1. ZnInGaO4 (space group R3m), Fe on In's site, ordered model, charge +1, 4 unpaired electrons, no free-carrier scattering, 1e20 defects/cm³, averaged over directions: HSE06 (partly with r2SCAN force constants) + T-matrix and Boltzmann transport (remark: the same calculation in r2SCAN missed its lab check on dopants that give free carriers; the defect's scattering is probably a little low; leaves out scattering by the defect's spin or reorientation; the change in the bonds probably reaches beyond the atoms calculated; the real, disordered material conducts heat much less well) lattice thermal conductivity κ$_L$ at room temperature for a boundary mean free path of 20 nm 5.17 W m-1 K-1, lattice thermal conductivity κ$_L$ at room temperature for a boundary mean free path of 100 nm 8.87 W m-1 K-1, lattice thermal conductivity κ$_L$ at room temperature for a boundary mean free path of 1000 nm 14.7 W m-1 K-1
2. the aqueous cleavage of the Si-O bond of Si(CH3)(OH)2-OSiH3 (a cluster model of a low-k organosilicate) by water (helped by F⁻), 3 further explicit waters, etchant at 1 mol/L, associative path: ωB97M-V/SMD//B3LYP-D4 (remark: this method missed its lab check; the change with temperature is unreliable) Gibbs free energy barrier at 80 °C (largest rise from the reactants or any preceding minimum) 98.1 kJ mol⁻¹, per-bond log10 TST rate (rate in s⁻¹) for 1 M etchant at T = 80 °C -1.6
3. shorted metal/ZnO/metal structure ((0001)-oriented wurtzite film, Zr(0001) electrodes), 8 cation monolayers (ML), hcp Zr lattice-matched to the film by strain, one domain: r2SCAN+rVV10 (remark: this method missed its lab check; an interface reacted; sensitive to the k-mesh; a band edge is near the Fermi level in r2SCAN+rVV10, so carriers may spill into the film; includes any change in the interface's bonding) n-type SBH difference between polarization states (away from minus toward the electrode) 0.09 eV, effective interfacial screening length 0.005 Å
4. surface-hydroxylated m-ZrO$_2$($\bar{1}$11) (4.5 OH_br/nm²), C atom (bonded to 3 H and C; one of 2 alike) of intact adsorbed AlMe2(OiPr), adsorbed at an areal density of 0.75/nm²: r2SCAN on r2SCAN+rVV10 geometries (remark: a bond of the surface opens) ground-state partial charge on C from Bader analysis 0.05 e, Bader charge of C with the core hole (hole charge included) -1.09 e, gain in QTAIM electron population of the adsorbate due to the core hole (exaggerates the charge transfer) 0.10, difference between the highest and lowest initial-state C 1s shifts of like atoms 0.20 eV
5. the aqueous cleavage of the Y-O bond of Y(OH)2(H2O)-OY(OH)2(H2O) (a cluster model of Y2O3) by HF2⁻, 3 further explicit waters, etchant at 1 mol/L, a path on which the metal first binds the new group: ωB97M-V/SMD//B3LYP-D4 (remark: this method missed its lab check; includes the metal's uptake of water; the metal may hold too few waters; forms with a further bridge, which can be much lower, were left out) free energy of the pre-reaction complex with respect to the isolated reactants at 25 °C -78.6 kJ mol⁻¹, Gibbs free energy of the first transition state (Y-F bond formation) relative to the separated reactants at 25 °C -65.6 kJ mol⁻¹, Gibbs free energy of the first intermediate (bond intact, new non-water ligand on the metal) relative to the separated reactants at 25 °C -122.3 kJ mol⁻¹, ΔG$_{TS2}$ relative to the free reactants (Y-F bond forming, T = 25 °C) -97.8 kJ mol⁻¹, Gibbs free energy of TS3 (Y-O bond cleavage) relative to the separated reactants at 25 °C -101.4 kJ mol⁻¹
6. P21/c ZrO$_2$ with 12.5% of the cations replaced by Sc, charge-balanced by O vacancies at 3.12% site concentration, epitaxially strained to the (001) plane of the polar phase at 0% biaxial strain, in its own lowest-energy orientation, single Zr$_{28}$Sc$_4$O$_{62}$ SQS: LDA (remark: not checked against measurements) min(a$_{pc}$, b$_{pc}$, c$_{pc}$) 5.025 Å, median of the three pseudocubic lattice parameters 5.148 Å, longest pseudocubic lattice parameter 5.262 Å
7. reactant complex of the gas-phase abstraction Ir(MeCp)(chd) + O → Ir(cyclo[CH2CHCHCHCHCH])(MeCp) + OH, triplet; chd: 1,3-cyclohexadiene: ωB97X-D3(BJ) entropy change from the isolated reactants at 298 K and 1 bar -110.7 J/(mol K), length of the additional Ir-O bond between the two reactants 1.79 Å, Mayer bond order of the additional Ir–O bond between the two reactants 1.54, sum of Hirshfeld charges on the atoms of the first reactant 0.27 e, net spin population (α − β) on the first reactant moiety 1.07
8. initially bare tetragonal SrTiO3(001), TiO2-ended, after adsorbing 14.9 HF per nm², 1.21 nm² cell: HSE06//r2SCAN+rVV10 (remark: a rebuilt layer, which a real surface needn't reach) vacuum-referenced VBM of the slab's upper half -7.25 eV, E$_{LUMO}$ − E$_{vac}$ for the upper half of the slab -4.06 eV
9. reaction Ru(chd)(CO)* → Ru(chd)* + CO* on Ru(0001), chd: 1,3-cyclohexadiene: harmonic transition-state theory on optB88-vdW//rev-vdW-DF2 (remark: the same calculation in rev-vdW-DF2 missed its lab check on barriers; an adsorbate's ring lies on the surface, and has nearly left its metal) log10(k$_f$/s⁻¹) at 200 °C 10.0, log10(k$_f$/s⁻¹) at 300 °C 10.7, log10(k$_f$/s⁻¹) at 400 °C 11.3
10. m-hafnium oxide, $\mathrm{Sc_{Hf}}$–$\mathrm{Va_{O}}$, ground-state structure at each charge state q: r²SCAN (remark: its two charges lie on unlike sites or axes; not checked against measurements) trap level E$_t$ − E$_v$ (0/+) 3.23 eV, pressure dependence of the (+1/0) level above E$_V$, d(E$_T$ − E$_V$)/dP -1 meV/GPa, pressure dependence of the (+1/0) level depth below E$_C$, d(E$_C$ − E$_T$)/dP 7 meV/GPa
11. initially bare rutile TiO2(110), after replacing 3.5 O per nm² by S, reaction O(surface) + 1/2 S2(g) → S(surface) + 1/2 O2(g), 1.15 nm² surface cell: rev-vdW-DF2//r2SCAN+rVV10 (remark: not checked against measurements; sensitive to the slab's thickness) mean differential reaction energy over the range from zero to this coverage 2.23 eV
12. ALD surface step Rh(CH$_2$CHCH$_2$)(CO)$_2$* + H* → Rh(CO)$_2$* + CH$_3$CHCH$_2$* on Rh(111) with 9.9 nm⁻² of preadsorbed H, surface cell area 1.01 nm²: RPBE//rev-vdW-DF2 (remark: the saddle has no imaginary mode on a rigid slab; the barrier may be too low, as DFT didn't follow the whole path; DFT didn't follow the whole path; the saddle is mainly another motion than the bond's breaking) barrier height from the separately adsorbed reactants 1.48 eV
13. additional antimony atom in the amorphous WSi$_2$ matrix, largest-void insertion with ionic relaxation, mean of the per-site values: RPBE on r2SCAN geometries (remark: the same calculation in r2SCAN missed its lab check; a learned potential made the glass; other atoms move most in some hops; some hops don't start from their lowest state; single hops understate the barrier to diffusion) activation energy of the lowest-barrier elementary jump 1.04 eV, transition-state solution energy for the easiest hop, relative to bulk antimony 2.59 eV
14. normal-density SiO$_2$ continuous random network generated by bond switching, one NO molecule: r2SCAN on r2SCAN+rVV10 geometries (remark: not checked against measurements; the glass is a bond-switching model; the search can miss sites where the gas takes an electron or reacts) solution energy at the most stable site (relative to the free gas, negative if bound, median of 5 cells) -0.12 eV
15. a free-standing (0001) film of 4 cation layers cut from hexagonal (P-3m1) La2O3, indexed on a 3.9 × 3.9 × 6.1 Å cell, 2×2 cell, with 3 NH3 taken up on each face per 53 Å² cell: r2SCAN+rVV10 (remark: not checked against measurements) CN_eff (cation layer 1 from the surface, two-face average) 5.3, CN_eff (cation layer 2 from the surface, two-face average) 6.0
16. InF$_3$(01$\bar{1}$2), ligand transfer F* + CCl4 → Cl* + CFCl3, which hands Cl to a top In atom (originally bonded to 6 F), 1.17 nm² surface cell: r2SCAN+rVV10 r(Cl–In) for the newly formed bond, product 2.55 Å
17. Ru at the coincidence interface of Cu(111) with O-terminated α-Al2O3(0001), substituting on the most open Cu site, one solute atom per 0.72 nm², matched at 13:4 surface cells, rotated by 13.9°, Al2O3 strained by -4.2% and -4.2%: r²SCAN (remark: not checked against measurements; an idealized interface, with no sites tried inside the Al2O3; the host has moments that may be an artifact) solute segregation energy, referenced to a substitutional site in bulk Cu (negative values favour segregation) 0.13 eV
18. splitting of SiI$_2$CH$_3$* into CH$_3$* and SiI$_2$* on the scandium/silicon-terminated (010) face of ScSi (c the shortest axis, b the longest): RPBE//rev-vdW-DF2 (remark: only an estimate, as no saddle converged; a reactant or product has no intact minimum; further bonds break past the saddle) forward activation barrier from the adsorbed reactant 0.58 eV
19. reaction Al(C2H5)2(acac)* → Al(C2H5)2* + acac* on Al/Cu-terminated η2-CuAl(001) (axes b < c < a), acac: acetylacetonate: optB88-vdW//rev-vdW-DF2 (remark: this method puts whole depositions too far uphill) surface reaction energy ΔE, each adsorbate in its own cell 0.97 eV
20. hydroxylated bixbyite-type Y$_2$O$_3$(111) (3.1 bridging OH nm⁻²), gain peak (mostly the symmetric C-H stretch of CH3 bonded to Si; the lower in wavenumber of 2 such) in the infrared difference spectrum (after less before, reacting groups only, field normal to the surface, 20 cm-1 line width) of the step O-H* + SiMe3(NMe2) → O-SiMe3* + HNMe2, cell area 1.9 nm²: r2SCAN+rVV10 (remark: such values missed their lab check in r2SCAN+rVV10; the product may have lower forms) ν̃_harm 2949 1/cm
21. FeSi-type ruthenium monosilicide (space group No. 198), point defect $\mathrm{Ag_{i}}$, under the most favourable growth conditions for the dopant, Δμ_Ag = 0 eV relative to the elemental phase: r2SCAN with HSE06 band edges (remark: an unsure finite-size correction; a lower state may be missing; not checked against measurements) formation energy at the VBM for charge state 0 7.01 eV, formation energy at the VBM for charge state -1 7.51 eV
22. indium phosphide, point defect $\mathrm{Rh_{In}}$, total magnetic moment 2 μB for q = 0 and 3 μB for q = -1: HSE06 (remark: the spin is unsure; such barriers missed their lab check, and real ones can be far lower) ΔE$_b$ for electron capture, q = 0 (classical, from potential energy curves along the configuration coordinate) 0.17 eV, Marcus-theory energy barrier to electron capture, initial charge 0 0.18 eV, activation barrier for capture of a hole at charge -1, Marcus model 0.47 eV
23. luzonite Ga$_{0.75}$Al$_{0.25}$As (space group No. 215), point defect $\mathrm{Ti_{Al}}$, ordered alloy, elemental reference states for all atomic chemical potentials: rev-vdW-DF2 with HSE06 band edges (remark: not checked against measurements) formation energy ΔE$_f$ with the Fermi level at the center of the bandgap 1.11 eV, energetically most favorable charge state, Fermi level halfway between VBM and CBM 1 e
24. F/Si(100) at a coverage of 13.5 atoms/nm² (starting from the clean p(2×2) buckled-dimer surface), one impact of a neutral 15 eV Ar atom, normal incidence, b(F) = 0.72 Å and b(Si) = 1.81 Å, with F 1.0 Å above and Si 0.2 Å below the top, T$_s$ = 0 K: PBEsol molecular dynamics (remark: not checked against measurements; one trajectory, not a mean) final translational energy E$_f$ of scattered Ar 0.95 eV, scattered Ar energy normalized to its incident energy 6.4 %
25. reaction Ru(acac)2(CO)2* → Ru(CH3C(O)CC(CH3)O)(acac)(CO)2* + H* on Al-terminated RuAl(100) precovered with 22.3 Ru per nm², 1.61 nm² cell, acac: acetylacetonate: RPBE//rev-vdW-DF2 (remark: the program warned about an electronic state; the search may have missed a lower arrangement of the layer) forward activation barrier from the adsorbed reactant 0.88 eV, saddle-point energy with respect to the gaseous reactant -0.83 eV
26. amorphous Ga-Zn mixed oxide with a molar Ga-to-Zn ratio of 1:1, O atom (bonded to 1 Ga and 2 Zn; 2.97 Å from the defect) at interstitial H (charge +1; as a hydroxyl; nearest metals Zn at 2.4 Å, Zn at 2.5 Å, Zn at 2.5 Å, Ga at 3.0 Å and Zn at 3.0 Å): HSE06 on r2SCAN geometries (remark: such values missed their lab check; a learned potential made the glass) NQCC C_Q for ¹⁷O 4.88 MHz
27. amorphous In-Ga mixed oxide with a molar In-to-Ga ratio of 1:5, O atom (bonded to 3 Ga; 2.72 Å from the defect) at an O vacancy (charge 0; the missing O was bonded to 4 Ga; nearest metals Ga at 1.9 Å, Ga at 1.9 Å, Ga at 2.4 Å, Ga at 2.8 Å and Ga at 3.1 Å): LAK on r2SCAN geometries (remark: such values missed their lab check; a learned potential made the glass; includes a lasting rearrangement of the glass) NQCC C_Q for ¹⁷O 6.53 MHz
28. Ni$_2$Al$_3$ (space group No. 164), point defect $\mathrm{N_{i}}$, in 1 bar NH$_3$ + 1 bar H$_2$, provided no compound precipitates: PBEsol on rescaled r2SCAN geometries (remark: not checked against measurements; the lowest interstitial has a host atom off its site, which may take a high barrier to reach; in the undisturbed crystal it would dissolve less, bind to vacancies more strongly and perhaps move faster) log10 of the equilibrium concentration of dissolved N in atoms per host atom at 100 °C -18.1, log10 of the equilibrium concentration of dissolved N in atoms per host atom at 400 °C -9.1, log10 of the equilibrium concentration of dissolved N in atoms per host atom at 800 °C -4.8
29. Mn substituting for Co at the coincidence interface of Si-terminated CoSi2(111) with N-terminated WC-type TaN(0001), one solute atom per 0.86 nm², matched at 7:12 surface cells, rotated by 10.9°, TaN strained by -2.2% and -2.2%: PBEsol (remark: not checked against measurements; an idealized interface, with no sites tried inside the TaN; a lower structure may exist; the clean interface may be only metastable; the solute relaxes over 1 Å off that site) energy change on moving the solute from a substitutional site in bulk CoSi$_2$ to the most stable segregation site -1.50 eV
30. reaction Ti(HN(CH3)2)(N(CH3)2)2Cp(NH)* → Ti(N(CH3)2)2Cp(NH)* + HN(CH3)2* on N/Ti-terminated TiN(100): optB88-vdW//rev-vdW-DF2 (remark: the same calculation in rev-vdW-DF2 missed its lab check; only an estimate, as no saddle converged) forward activation barrier from the adsorbed reactant 0.24 eV
31. W_Si substitution at the CSL Σ5 (310)[001] symmetric tilt boundary in CaF2-structured NiSi$_2$, 0.92 nm² per solute atom: r²SCAN (remark: not checked against measurements; may depend strongly on the coverage; the fracture surfaces are metastable; the cut leaves faces that lie above the crystal's plain ones) Rice-Wang strengthening energy per solute atom (positive = strengthening, negative = embrittling), solute in its most stable site on either fracture surface 0.61 eV, change in work of separation per unit area (solute at its most stable site on either fracture surface) 0.11 J m⁻², free-surface segregation energy from its most stable form, off the lattice sites beside an empty Si site, in bulk NiSi2 (negative if bound) (solute at its most stable site on either fracture surface) -0.11 eV
32. aqueous cleavage of the Ge-O bond of Ge(GeH3)(OH)2-OGeH3 (a cluster model of germanium's native oxide) by HF with H3O⁺, with 3 extra water molecules treated explicitly, 1 mol L⁻¹ preassembled etchant, via an associative pathway: ωB97M-V/C-PCM//B3LYP-D4 (remark: this method missed its lab check) Gibbs free energy barrier at 25 °C (largest rise from the reactants or any preceding minimum) 27.5 kJ mol⁻¹, log10(k$_{Eyring}$/s⁻¹) per bond at 25 °C with 1 mol/L pre-associated etchant 8.0